Relaxed structures from a DFT study of Mo on Ga's site in GaP (F-43m)

They can include metastable forms, forms that only their symmetry keeps from distorting, and reference structures, such as a clean host or a free molecule. Many lattices were held, and may come from another functional. Learned potentials proposed many of the starting structures, and made any amorphous part.

A supercell with the defect (107 Ga, 1 Mo and 108 P atoms, charge -1), relaxed in r2SCAN:
216
Lattice="0 0 16.3558 0 16.3559 0 -16.3559 0 0" pbc="T T T"
Ga -10.913 0 0
Ga -5.443 0 0
Ga -13.633 2.721 0.015
Ga -8.178 2.725 0
Ga 0 5.443 0
Ga -10.902 5.454 0.001
Ga -5.455 5.455 0
Ga -13.631 8.178 0
Ga -8.178 8.178 0.001
Ga -2.725 8.178 0
Ga -10.902 10.902 0
Ga -5.453 10.902 0.001
Ga 0 10.913 0
Ga -8.178 13.631 0
Ga -2.72 13.634 0.015
P -15.009 1.343 1.346
P -1.342 15.01 1.346
P -9.542 1.362 1.362
P -4.086 1.363 1.364
P -12.26 4.096 1.363
P -6.815 4.089 1.364
P -1.363 4.086 1.364
P -14.994 6.814 1.362
P -9.539 6.817 1.364
P -4.089 6.815 1.364
P -12.267 9.541 1.364
P -6.817 9.539 1.364
P -1.362 9.542 1.362
P -14.992 12.27 1.364
P -9.541 12.267 1.364
P -4.096 12.261 1.363
P -12.27 14.992 1.364
P -6.814 14.994 1.362
Ga -13.632 0.014 2.723
Ga -8.178 0 2.725
Ga -16.341 2.721 2.723
Ga -10.905 2.727 2.726
Ga -5.446 2.721 2.721
Ga -2.721 5.446 2.721
Ga -13.629 5.451 2.726
Ga -8.177 5.451 2.725
Ga -10.905 8.179 2.725
Ga -5.451 8.177 2.725
Ga 0 8.178 2.725
Ga -13.635 10.909 2.721
Ga -8.179 10.905 2.725
Ga -2.727 10.905 2.726
Ga -10.909 13.635 2.721
Ga -5.451 13.629 2.726
Ga -0.014 13.632 2.723
Ga -2.721 16.341 2.722
P -12.26 1.364 4.096
P -6.815 1.364 4.089
P -1.364 1.364 4.086
P -14.993 4.096 4.095
P -9.54 4.09 4.09
P -4.088 4.088 4.088
P -12.266 6.816 4.09
P -6.815 6.815 4.089
P -1.364 6.815 4.089
P -14.992 9.541 4.089
P -9.541 9.541 4.089
P -4.09 9.54 4.09
P -12.268 12.268 4.088
P -6.816 12.266 4.09
P -1.364 12.259 4.096
P -14.992 14.992 4.086
P -9.541 14.992 4.089
P -4.096 14.993 4.095
Ga 0 0 5.443
Ga -2.721 2.721 5.446
Ga -5.45 5.45 5.45
Ga -10.906 10.906 5.45
Ga -13.635 13.635 5.447
Ga -10.901 0.001 5.454
Ga -5.454 -0.001 5.454
Ga -13.63 2.727 5.45
Ga -8.177 2.725 5.451
Ga -10.904 5.452 5.452
Ga 0.001 5.454 5.454
Ga -13.631 8.179 5.451
Ga -8.178 8.178 5.451
Ga -2.725 8.177 5.451
Ga -5.452 10.904 5.452
Ga 0 10.902 5.454
Ga -8.179 13.631 5.451
Ga -2.727 13.63 5.45
P -14.994 1.362 6.813
P -9.539 1.364 6.817
P -4.089 1.364 6.815
P -12.266 4.09 6.816
P -6.814 4.089 6.815
P -1.364 4.089 6.815
P -14.992 6.817 6.817
P -9.541 6.815 6.815
P -4.089 6.815 6.815
P -12.267 9.541 6.814
P -6.815 9.541 6.815
P -1.363 9.539 6.817
P -14.992 12.267 6.815
P -9.541 12.267 6.814
P -4.09 12.266 6.816
P -12.267 14.992 6.815
P -6.817 14.992 6.817
P -1.362 14.994 6.813
Ga -13.631 0 8.178
Ga -8.178 -0.001 8.178
Ga -2.725 0 8.178
Ga -10.905 2.725 8.179
Ga -5.451 2.725 8.177
Ga 0 2.725 8.178
Ga -13.631 5.451 8.179
Ga -8.178 5.451 8.178
Ga -2.725 5.451 8.177
Ga -10.905 8.178 8.178
Ga -5.451 8.178 8.178
Ga 0.001 8.178 8.178
Ga -13.631 10.905 8.177
Ga -8.178 10.905 8.178
Ga -2.725 10.905 8.179
Ga -10.905 13.631 8.177
Ga -5.451 13.631 8.179
Ga 0 13.631 8.178
P -12.267 1.364 9.541
P -6.817 1.364 9.538
P -1.362 1.362 9.542
P -14.992 4.089 9.541
P -9.541 4.089 9.541
P -4.089 4.089 9.54
P -12.267 6.815 9.541
P -6.815 6.815 9.541
P -1.364 6.817 9.539
P -14.992 9.539 9.539
P -9.541 9.541 9.541
P -4.089 9.541 9.541
P -12.266 12.266 9.54
P -6.815 12.267 9.541
P -1.364 12.267 9.541
P -14.993 14.994 9.542
P -9.539 14.992 9.539
P -4.089 14.992 9.541
Ga -10.902 -0.001 10.902
Ga -5.454 0 10.901
Ga 0 0 10.913
Ga -13.635 2.721 10.91
Ga -8.179 2.725 10.905
Ga -2.726 2.726 10.905
Ga -10.906 5.45 10.906
Ga -5.451 5.451 10.904
Ga 0 5.454 10.902
Ga -13.631 8.177 10.905
Ga -8.178 8.178 10.905
Ga -2.725 8.179 10.905
Ga -10.904 10.904 10.904
Ga -5.45 10.906 10.906
Ga 0.001 10.902 10.902
Ga -13.629 13.629 10.905
Ga -8.177 13.631 10.905
Ga -2.721 13.635 10.91
P -14.992 1.363 12.27
P -9.541 1.364 12.267
P -4.096 1.363 12.259
P -12.268 4.088 12.268
P -6.816 4.09 12.266
P -1.363 4.096 12.26
P -14.992 6.815 12.267
P -9.541 6.815 12.267
P -4.089 6.816 12.266
P -12.266 9.54 12.266
P -6.815 9.541 12.267
P -1.364 9.541 12.267
P -14.993 12.26 12.259
P -9.54 12.266 12.266
P -4.088 12.268 12.268
P -12.26 14.993 12.259
P -6.815 14.992 12.267
P -1.363 14.992 12.27
Ga -8.178 0 13.631
Ga -2.723 0.013 13.632
Ga -10.91 2.721 13.635
Ga -5.451 2.726 13.629
Ga -0.013 2.723 13.632
Ga -13.635 5.446 13.635
Ga -8.179 5.451 13.631
Ga -2.726 5.451 13.63
Ga -10.905 8.177 13.631
Ga -5.451 8.179 13.631
Ga 0 8.178 13.631
Ga -13.63 10.905 13.629
Ga -8.177 10.905 13.631
Ga -2.721 10.91 13.635
Ga -16.341 13.633 13.635
Ga -10.905 13.63 13.629
Ga -5.446 13.635 13.635
Ga -13.633 16.341 13.635
P -12.27 1.364 14.992
P -6.813 1.362 14.994
P -1.351 1.35 15.006
P -14.992 4.086 14.992
P -9.541 4.089 14.992
P -4.097 4.097 14.992
P -12.267 6.815 14.992
P -6.818 6.818 14.992
P -1.362 6.813 14.994
P -14.993 9.542 14.993
P -9.539 9.539 14.992
P -4.089 9.541 14.992
P -12.26 12.26 14.992
P -6.815 12.267 14.992
P -1.364 12.27 14.992
P -15.01 15.01 15.013
P -9.542 14.993 14.993
P -4.086 14.992 14.992
Ga -2.724 2.724 16.343
Ga -13.633 13.633 16.342
Mo -0.002 0.002 16.354
